First-principles data

When Sb_P (next to 2 Co, 1 Fe and 1 P) in FeCoP₄ (#10) (1 in 16) is calculated with r2SCAN, the lattice parameter a is 4.911 angstrom, the length of lattice vector b is 2.856 angstrom, the c-axis lattice parameter is 5.654 angstrom, the average distance from the dopant site to its 4 nearest neighbors is 2.447 angstrom and the ΔV/V (per-atom volumes) is 3.149 %.

We ran r2SCAN on neutral V_Nb in NbWS₃Te (#6) (36-atom cell) and found that its DOS near EF (about ±0.4 eV) is 0.434 states/eV per atom.